First-principles data

tetragonal TiAl (titanium aluminide) (P4/mmm), F bound to the Al vacancy, F adjacent to 4 Ti by r²SCAN+rVV10 on rescaled r²SCAN geometries (remark: not checked against measurements; run without spin, though r2SCAN would give the crystal moments) => binding energy of interstitial F to the vacancy (positive if they attract, without zero-point energy) 2.03 eV, binding energy of interstitial F to the vacancy (positive if they attract, with zero-point energy from r2SCAN) 2.04 eV
orthorhombic TiSi2 (titanium disilicide) (Fddd), F bound to the Ti vacancy, F coordinated by 1 Si and 1 Ti by r²SCAN+rVV10 on rescaled r²SCAN geometries (remark: not checked against measurements) => binding energy of interstitial F to the vacancy (positive if they attract, without zero-point energy) 1.83 eV, binding energy of interstitial F to the vacancy (positive if they attract, with zero-point energy from r2SCAN) 1.83 eV
OsAl (Pm-3m), F trapped at a vacancy of Os, F next to 2 Al by DFT-r2SCAN (remark: not checked against measurements) => binding energy of interstitial F to the vacancy (positive if they attract, without zero-point energy) 3.21 eV, binding energy of interstitial F to the vacancy (positive if they attract, with zero-point energy) 3.24 eV
tetragonal TiAl3 (titanium trialuminide) (I4/mmm), F bound to the Al vacancy, lowest-energy Al site, F coordinated by 2 Ti and 2 Al by PBEsol on rescaled r²SCAN geometries (remark: not checked against measurements) => binding energy of interstitial F to the vacancy (positive if they attract, without zero-point energy) 1.80 eV, binding energy of interstitial F to the vacancy (positive if they attract, with zero-point energy from r2SCAN) 1.82 eV
cubic CoAl (cobalt aluminide) (Pm-3m), F bound to the Co vacancy, F coordinated by 1 Co and 4 Al by DFT-r2SCAN (remark: not checked against measurements; run without spin, though r2SCAN would give the crystal moments) => binding energy of interstitial F to the vacancy (positive if they attract, without zero-point energy) 2.81 eV, binding energy of interstitial F to the vacancy (positive if they attract, with zero-point energy) 2.85 eV
Ni2Si (Pnma), F trapped at a vacancy of Si, F next to 10 Ni by r²SCAN+rVV10 on rescaled r²SCAN geometries (remark: not checked against measurements) => binding energy of interstitial F to the vacancy (positive if they attract, without zero-point energy) 2.17 eV, binding energy of interstitial F to the vacancy (positive if they attract, with zero-point energy from r2SCAN) 2.20 eV
Pd2Si (P-62m), F trapped at a vacancy of Si, the lowest of the inequivalent Si sites, F next to 1 Si, host Si displaced off the lattice sites by r²SCAN+rVV10 on rescaled r²SCAN geometries (remark: not checked against measurements) => binding energy of interstitial F to the vacancy (positive if they attract, without zero-point energy) 0.77 eV, binding energy of interstitial F to the vacancy (positive if they attract, with zero-point energy from r2SCAN) 0.78 eV
IrAl (Pm-3m), F trapped at a vacancy of Ir, F next to 6 Al by PBEsol on rescaled r²SCAN geometries (remark: not checked against measurements; the real crystal is probably full of vacancies, unlike this ideal one) => binding energy of interstitial F to the vacancy (positive if they attract, without zero-point energy) 3.60 eV, binding energy of interstitial F to the vacancy (positive if they attract, with zero-point energy from r2SCAN) 3.63 eV
cubic ScAl (Pm-3m), F bound to the Al vacancy, F coordinated by 1 Al and 4 Sc by DFT-r2SCAN (remark: not checked against measurements) => binding energy of interstitial F to the vacancy (positive if they attract, without zero-point energy) 1.37 eV, binding energy of interstitial F to the vacancy (positive if they attract, with zero-point energy) 1.36 eV